MoNbN$_2$ (R-3m, No. 166); PW91; DOS near E$_F$ (about ±0.2 eV): 0.686 states/eV per atom; mean Fermi velocity ⟨v$_F$⟩: 5.287 10⁵ m/s
SnSi3C2Ge2 (Cmm2); DFT-LDA; DOS near E$_F$ (about ±0.2 eV): 0.211 states/eV per atom
CoPt$_2$NiSi$_4$ (Pm, No. 6), biaxial ε$_∥$ = -1%, (010) plane; r2SCAN meta-GGA (remark: doubtful: the average over energy may be far from the value at the Fermi level itself, and can even change the other way); DOS near E$_F$ (about ±0.2 eV): 0.278 states/eV per atom
Fe$_2$Mn$_2$Ni (I4mm, No. 107); vdW-DF-cx (remark: not the ground state); DOS near E$_F$ (about ±0.2 eV): 1.546 states/eV per atom; DOS spin polarization near E$_F$: -19.26 %; maximum site-projected spin moment: 2.511 μB
Ag$_3$Cu$_3$Sn$_2$ (Pm, No. 6); DFT (PBE); DOS near E$_F$ (about ±0.2 eV): 0.279 states/eV per atom
Co$_4$AlGe (P-6m2, No. 187); DFT-LDA; DOS near E$_F$ (about ±0.2 eV): 1.534 states/eV per atom; maximum site-projected spin moment: 0.000 μB
Ag$_3$Au$_2$InSn$_2$ (Pm, No. 6); r2SCAN meta-GGA; DOS near E$_F$ (about ±0.2 eV): 0.316 states/eV per atom
TiSSe (P3m1); r2SCAN+SOC; DOS near E$_F$ (about ±0.2 eV): 0.183 states/eV per atom; mean Fermi velocity ⟨v$_F$⟩: 3.524 10⁵ m/s
TiTaTe4 (P-3m1), -4.5% uniaxial strain along [11-20], other dimensions held; DFT-LDA; DOS near E$_F$ (about ±0.2 eV): 0.605 states/eV per atom; strain-induced change in total energy: 21.24 meV atom⁻¹; uniaxial stress σ (positive in tension): -6.160 GPa
LaRh$_5$ (P6/mmm, No. 191); vdW-DF2; DOS near E$_F$ (about ±0.2 eV): 1.432 states/eV per atom
PdNi$_3$Ge$_2$Si$_2$ (Pm, No. 6); TPSS; DOS near E$_F$ (about ±0.2 eV): 0.309 states/eV per atom
CdZrO3 (Pm-3m); DFT (PBE) (remark: doubtful); DOS near E$_F$ (about ±0.2 eV): 0.073 states/eV per atom
CaZn$_2$Sb$_2$ (P-3m1, No. 164); DFT-LDA; DOS near E$_F$ (about ±0.2 eV): 0.051 states/eV per atom
AuAlOSe (Pmm2, No. 25); PBE+D3(BJ) (remark: doubtful); DOS near E$_F$ (about ±0.2 eV): 0.355 states/eV per atom
AuCuSn$_2$ (Pmma, No. 51); DFT (PBE); DOS near E$_F$ (about ±0.2 eV): 0.364 states/eV per atom
1T-PtSSe, (0001)-plane biaxial strain: +2.4%, cell clamped out of plane; DFT (PBE) (remark: doubtful); DOS near E$_F$ (about ±0.2 eV): 0.157 states/eV per atom